Calculated properties

At the DFT-r2SCAN level, trigonal B2Al4P3As3 (P3m1, no. 156) shows a hole effective mass (harmonic mean over directions) of 0.354 m0.
According to DFT-PBEsol, monoclinic ZnBiS2Cl (C2/m, no. 12) (remark: doubtful) has a hole effective mass (harmonic mean over directions) of 0.545 m0.
According to HLE17, CsLiZnSe2 (I-4m2) has a hole effective mass (harmonic mean over directions) of 0.883 m0.
At the DFT-r2SCAN level, RbKCu2Se2 (P-3m1) shows a hole effective mass (harmonic mean over directions) of 0.214 m0.
According to DFT-PBEsol, tetragonal NaAgCdGeSe4 (I-4, no. 82) (remark: doubtful) has a hole effective mass (harmonic mean over directions) of 0.260 m0.
At the DFT-PBEsol level, MgCdZnO3 (P3m1) (remark: doubtful) shows a hole effective mass (harmonic mean over directions) of 0.517 m0.
At the DFT-r2SCAN level, Cs2NaInI4 (P2/m) (remark: doubtful) shows a hole effective mass (harmonic mean over directions) of 1.044 m0.
At the WC level, CaMgSe2 (R-3m) shows a hole effective mass (harmonic mean over directions) of 0.388 m0.
According to DFT (LDA), tetragonal CsRbCd2P2 (P4mm, no. 99) has a hole effective mass (harmonic mean over directions) of 0.418 m0.
At the WC level, tetragonal BeCdSi2As4 (I-4, no. 82) shows a hole effective mass (harmonic mean over directions) of 0.190 m0.
At the DFT-r2SCAN level, BaHfAs2O8 (P-3) (remark: doubtful) shows a hole effective mass (harmonic mean over directions) of 2.087 m0.
At the EV93 level, monoclinic CsRbH2S2 (Pm, no. 6) (remark: doubtful) shows a hole effective mass (harmonic mean over directions) of 1.431 m0.